DFT results

Crystal & Case & Theory & Remark & Result \\
\hline
HCHO on F-terminated monoclinic HfO$_{2}$($\bar{1}$11), 18.3 F per nm² & molecular adsorption, coverage 0.76 nm⁻² & r2SCAN+rVV10 & the surface is metastable, as it has a lower form; a bond of the surface opens & E$_{def}$(surface) 0.50 eV; adsorbate preparation energy 0.02 eV; ΔE$_{int}$ of the deformed adsorbate and slab -1.54 eV; nonlocal dispersion contribution to the adsorption energy -0.21 eV; change in vibrational zero-point energy (ZPE) due to adsorption 0.10 eV; highest normal-mode wavenumber of the adsorbate in the harmonic approximation 3103 cm-1 \\
Sn(NMe2)4 adsorbed on bare Cu(111) & coverage 0.67 per nm², intact & r2SCAN+rVV10 & partly dissociated, with a bond stretched by over 18%; at best metastable, as a reacted form is lower in r2SCAN+rVV10 & E$_{def}$(surface) 0.20 eV; adsorbate preparation energy 2.62 eV; ΔE$_{int}$ of the deformed adsorbate and slab -5.32 eV; nonlocal dispersion contribution to the adsorption energy -1.17 eV \\